[r2SCAN meta-GGA] La3Rh4Zn4 (space group Immm): bulk modulus = 100 GPa
[r2SCAN meta-GGA] CdCu₂Ca₅ (space group I4/mcm): shear modulus = 14.6 GPa, Young's modulus = 37.8 GPa, Poisson ratio = 0.30, density = 3.18 g/cm³, hydrostatic bulk modulus = 30.8 GPa, universal anisotropy index = 0.25